compound & space group & case & theory & result \\
\hline
Cr2Rh2C & R-3m & - & r²SCAN & formation energy -0.03 eV/atom \\
orthorhombic Al2Mo3O12 & - & - & r2SCAN+U & magnetic moment 0.00 μB/atom \\
ZnInAsSe & R3m & - & r2SCAN+rVV10 & density 5.44 g/cm³; energy above competing phases 49 meV/atom; cohesive energy 3.06 eV/atom \\
InVO4 & Cmcm & - & DD-RSH-CAM with spin-orbit coupling & calculated band gap 6.37 eV \\
HoPdGa2 & Cmcm, #63 & (010)-oriented surface & RPBE & adsorption energy of C by RPBE 2.34 eV; adsorption energy of CH3 by RPBE 0.85 eV; adsorption energy of C less that of CH3 by RPBE 1.49 eV \\
Nb2N3 & Pnma, #62 & dilute Mg impurity & r²SCAN & heat of solution of Mg on Nb's site -0.77 eV; heat of solution of Mg on Nb's site at saturation 1.81 eV; change of volume by one atom of Mg on Nb's site -0.4 Å³ \\
K3Ge(OH)S3·H2O & P-1 & - & r2SCAN+rVV10 & depth of the self-trapped hole's level 1.69 eV; hole self-trapping energy 0.60 eV \\
GdZrCu4Si4 & P4/mmm, #123 & (102)-oriented surface & r²SCAN & surface energy 1.53 J/m2 \\